[r²SCAN+rVV10] Hg2Cu2SiSe5 in No. 9: density = 6.73 g/cm3, energy relative to competing phases = 41 meV atom⁻¹, energy of cohesion = 3.09 eV/atom
[DFT-r2SCAN] Cr5C2Se in No. 65: density = 5.75 g/cm3, energy relative to competing phases = 145 meV atom⁻¹, energy of cohesion = 4.44 eV/atom, DOS at EF = 0.33 per eV per atom
[DFT-r2SCAN] VThN3 in No. 221: density = 9.48 g/cm3, energy relative to competing phases = 107 meV atom⁻¹, energy of cohesion = 6.38 eV/atom, DOS at EF = 0.16 per eV per atom
[r²SCAN+U] CoMg2O4 in No. 65: density = 4.04 g/cm3, energy relative to competing phases = 22 meV atom⁻¹
[DFT-r2SCAN] YCoSn in Pnma: density = 7.00 g/cm3, energy relative to competing phases = 66 meV atom⁻¹, energy of cohesion = 4.54 eV/atom, DOS at EF = 0.53 per eV per atom
[DFT-r2SCAN] ZrNbMoN5 in P21/c: density = 5.47 g/cm3, energy relative to competing phases = 56 meV atom⁻¹, energy of cohesion = 6.21 eV/atom
[DFT-r2SCAN] SrMg4O5 in P21/m: density = 3.91 g/cm3, energy relative to competing phases = 79 meV atom⁻¹, energy of cohesion = 5.18 eV/atom
[r²SCAN+rVV10] Cu3ZnO4 in P42/mmc: density = 6.08 g/cm3, energy relative to competing phases = 40 meV atom⁻¹, energy of cohesion = 4.16 eV/atom